First-principles data

At the r2SCAN+rVV10 with HSE06 band edges level, a film of Si(110) [Fd3̄m] on La₂Zr₂O₇(110) [Fd3̄m] shows a valence band offset ΔE_v (positive if lower in the substrate) of 3.33 eV and a conduction band offset ΔE_c (positive if lower in the substrate) of -1.10 eV.
According to r2SCAN+rVV10 with HSE06 band edges, a film of Ba₃Nb₂O₈(011̄5) [R3̄m] on WSe₂(0001) [P6₃/mmc], coincidence cell 2 has a valence band offset ΔE_v (positive if lower in the substrate) of -2.26 eV and a conduction band offset ΔE_c (positive if lower in the substrate) of 2.52 eV.
At the r2SCAN+rVV10 level, a film of Hf₂Si(211) [I4/mcm] on W(110) [Im3̄m] shows an ideal work of separation of 5.11 J/m^2, a minimum interfacial distance of 2.47 Å and a work function of the film minus that of the substrate of -0.738 eV.
According to r2SCAN+rVV10, a film of MoB(001) [I4₁/amd] on GeAsSe(001) [Pnna] (remark: this method failed a lab check: work of separation) has an ideal work of separation of 1.01 J/m^2.